Q: What does r2SCAN give for SrIr2In3 [Cmcm]?
A: The CIE 1976 lightness is 72, the CIELAB red-green coordinate a* is 6, the b* is 5 and the colour coordinate C* (CIELAB) is 7.

Q: What does r2SCAN give for La2RuPt3Si4 [P-4m2]?
A: The bare Drude plasma energy is 3.68 eV, the lowest bare plasma energy over all polarisations is 1.58 eV, the energy of the lowest plasmon mode is 16.39 eV, the solar absorptance α<sub>s</sub> (opaque) is 47 %, the T<sub>vis</sub> of a 10 nm film is 29 % and the hyperbolic spectral bandwidth Δ(ħω) is 0.00 eV.

Q: What does r2SCAN give for intermetallic Ta<sub>2</sub>Ga [I4/mcm, No. 140]?
A: The smallest gallium–gallium separation d<sub>min</sub> is 2.55 Å and the Ta–Ga nearest-neighbor distance is 2.69 Å.

Task: estimate the r2SCAN result for intermetallic Sr<sub>2</sub>CuZn<sub>3</sub>Sn<sub>4</sub> [P-4m2, No. 115].
Answer: g(E<sub>F</sub>) 0.29 per eV per atom

Task: estimate the r2SCAN result for intermetallic CaFe<sub>2</sub>Al<sub>9</sub> [P6/mmm, No. 191].
Answer: interband contribution to ε<sub>2</sub> at 0.5 eV 18, interband contribution to ε<sub>2</sub> at 0.75 eV 28, interband contribution to ε<sub>2</sub> at 1 eV 29, interband contribution to ε<sub>2</sub> at 1.25 eV 29, interband contribution to ε<sub>2</sub> at 1.5 eV 19 and interband contribution to ε<sub>2</sub> at 2 eV 35

Task: estimate the r2SCAN result for SrPdIn<sub>2</sub>Ge (strontium palladium indium germanide) [I4mm, No. 107].
Answer: electric field gradient V<sub>zz</sub> at Sr 4.09 ×10²¹ V/m², EFG asymmetry parameter η at the Sr site 0.00, Sr quadrupolar coupling constant C<sub>Q</sub> (absolute value) 30.1 MHz, highest nuclear quadrupole resonance frequency of strontium 5.02 MHz, electric field gradient V<sub>zz</sub> at Pd -4.96 ×10²¹ V/m² and EFG asymmetry parameter η at the Pd site 0.00

Q: What does r2SCAN give for LaBi<sub>3</sub>O<sub>4</sub>Cl<sub>4</sub> [Amm2, No. 38]?
A: The average La Bader charge is 2.16 e, the average Bi Bader charge is 1.94 e, the average O Bader charge is -1.26 e and the average Cl Bader charge is -0.73 e.

Task: estimate the r²SCAN+rVV10 result for Mo2Te3Se [P3m1].
Answer: formation energy from the elements -0.40 eV per atom

Task: estimate the r²SCAN+SOC result for K<sub>4</sub>CdZnGe<sub>2</sub> (potassium cadmium zinc germanide) [C2/m, No. 12].
Answer: spin-orbit-induced spin splitting in the valence band 0.00 meV, linear spin-splitting coefficient for holes 0.00 eV Å, conduction band spin-splitting energy 0.00 meV and conduction-band spin-splitting coefficient α 0.00 eV Å

Q: What does r²SCAN+rVV10 give for TlBiS<sub>2</sub> (thallium bismuth sulfide) [R-3m, No. 166]?
A: The electric field gradient V<sub>zz</sub> at S is -0.46 ×10²¹ V/m², the EFG asymmetry parameter η at the S site is 0.00, the S quadrupolar coupling constant C<sub>Q</sub> (absolute value) is 0.775 MHz and the highest nuclear quadrupole resonance frequency of sulfur is 0.387 MHz.

Task: estimate the r2SCAN result for Yb<sub>4</sub>OCl<sub>6</sub> [P6<sub>3</sub>mc, No. 186].
Answer: energy above the ground-state hull 0.0 meV atom⁻¹, cohesive energy 4.43 eV per atom, crystal density 6.32 g/cm^3 and formation energy with SOC -2.684 eV per atom

Task: estimate the r2SCAN result for Ti5NbC4 [C2/m].
Answer: Ti 3d PDOS at E<sub>F</sub> (states/eV/Ti atom) 0.95, Nb 4d PDOS at E<sub>F</sub> (states/eV/Nb atom) 0.30 and C 2p PDOS at E<sub>F</sub> (states/eV/C atom) 0.093

Q: What does r2SCAN give for Cu2RhSe4 [P2/m]?
A: The interband contribution to ε<sub>2</sub> at 0.5 eV is 20, the interband contribution to ε<sub>2</sub> at 0.75 eV is 16, the interband contribution to ε<sub>2</sub> at 1 eV is 16, the interband contribution to ε<sub>2</sub> at 1.25 eV is 11, the interband contribution to ε<sub>2</sub> at 1.5 eV is 11 and the interband contribution to ε<sub>2</sub> at 2 eV is 12.

Task: estimate the r2SCAN result for Mn2Rh5ZnB2 [P4/mbm].
Answer: g(E<sub>F</sub>) 0.32 per eV per atom

Q: What does r²SCAN+rVV10 give for C10H10N2O4 [P21/c]?
A: The number of 2p electrons per carbon atom in filled states is 2.5, the DOS-weighted average of E − E<sub>VBM</sub> over occupied C 2p states is -3.99 eV, the number of 1s electrons per hydrogen atom in filled states is 0.7, the DOS-weighted average of E − E<sub>VBM</sub> over occupied H 1s states is -3.62 eV, the number of 2p electrons per oxygen atom in filled states is 4.4 and the DOS-weighted average of E − E<sub>VBM</sub> over occupied O 2p states is -3.03 eV.

Q: What does r²SCAN+U give for BaMnV2O8 [P-3]?
A: The V–O nearest-neighbor distance is 1.65 Å, the Mn–O nearest-neighbor distance is 1.88 Å and the Ba–O nearest-neighbor distance is 2.91 Å.

Task: estimate the r2SCAN result for BaLu<sub>2</sub>PdO<sub>5</sub> (barium lutetium palladium oxide) [P4/mbm, No. 127].
Answer: hole effective mass in the ab plane 3.2 m0 and hole effective mass along the c axis 2.3 m0

Task: estimate the r2SCAN result for La2MgZn2 [Cmmm].
Answer: m(La) 0.17 μ_B, m(Mg) 0.03 μ_B and m(Zn) 0.03 μ_B

Task: estimate the r2SCAN result for MgRuGa2 [P21/c].
Answer: intensity reflection coefficient at 450 nm 42 %, intensity reflection coefficient at 550 nm 45 %, intensity reflection coefficient at 633 nm 49 % and intensity reflection coefficient at 650 nm 49 %

Q: What does HSE06 give for Mg<sub>2</sub>CdPuO<sub>6</sub> (magnesium cadmium plutonium oxide) [R3, No. 146]?
A: The calculated VBM–CBM gap is 2.58 eV.

Task: estimate the r²SCAN+U result for W<sub>2</sub>(HPO<sub>4</sub>)<sub>3</sub>(PO<sub>4</sub>) [P1, No. 1].
Answer: total spin mag. moment incl. SO coupling 2.92 μB per formula unit

Task: estimate the r2SCAN result for TlPtF6 [R-3].
Answer: volume per atom 16.0 Å^3/atom

Task: estimate the r²SCAN+rVV10 result for Cs<sub>2</sub>LiScAt<sub>6</sub> [Fm-3m, No. 225].
Answer: formation energy from the elements -1.34 eV per atom

Task: estimate the r2SCAN result for Sc2Ga3Al3 [Pmmm].
Answer: electric field gradient V<sub>zz</sub> at Sc 0.06 ×10²¹ V/m², EFG asymmetry parameter η at the Sc site 0.44, Sc quadrupolar coupling constant C<sub>Q</sub> (absolute value) 0.299 MHz and highest nuclear quadrupole resonance frequency of scandium 0.063 MHz

Task: estimate the r2SCAN result for intermetallic Zr<sub>2</sub>TiIr<sub>9</sub> [P4/mmm, No. 123].
Answer: modulus of rigidity (G) 168 GPa, tensile modulus 425 GPa, Poisson's ratio 0.26, crystal density 18 g/cm^3, bulk modulus of elasticity 299 GPa and universal elastic anisotropy (A<sub>U</sub>) 0.55

Q: What does r2SCAN give for LaMg2SnSi [I4mm]?
A: The Sn–Si nearest-neighbor distance is 2.66 Å, the Mg–Si nearest-neighbor distance is 2.73 Å and the La–Si nearest-neighbor distance is 3.41 Å.

Q: What does r2SCAN give for CsFeAlH<sub>6</sub> (cesium iron aluminum hydride) [P312, No. 149]?
A: The electric field gradient V<sub>zz</sub> at Cs is -20.9 ×10²¹ V/m², the EFG asymmetry parameter η at the Cs site is 0.00, the Cs quadrupolar coupling constant C<sub>Q</sub> (absolute value) is 1.73 MHz, the highest nuclear quadrupole resonance frequency of cesium is 0.371 MHz, the electric field gradient V<sub>zz</sub> at Fe is 3.21 ×10²¹ V/m² and the EFG asymmetry parameter η at the Fe site is 0.00.

Q: What does r2SCAN give for NaY<sub>2</sub>IrO<sub>6</sub> (sodium yttrium iridium oxide) [P2<sub>1</sub>/c, No. 14]?
A: The Θ<sub>CW</sub> is -1.9 K.

Task: estimate the r²SCAN+rVV10 result for Ga<sub>2</sub>AmCl<sub>8</sub> (gallium americium chloride) [P2/c, No. 13].
Answer: μ<sub>0M</sub> 0.28 T

Task: estimate the r2SCAN result for intermetallic Mg<sub>6</sub>Pd<sub>7</sub>Al<sub>16</sub> [Fm-3m, No. 225].
Answer: B<sub>0</sub> 110 GPa

Q: What does r2SCAN give for NaAsS<sub>2</sub> [P2<sub>1</sub>/c, No. 14]?
A: The m<sub>e</sub>* along b is 0.29 m0, the effective mass of electrons at an angle of 6° to the crystallographic c axis is 0.98 m0 and the m<sub>e</sub>* at 6° from the (100) plane normal is 2.7 m0.

Q: What does r2SCAN give for Cu<sub>6</sub>Zn<sub>5</sub>Si (copper zinc silicide) [Cmmm, No. 65]?
A: The calculated VBM–CBM gap is 0.00 eV.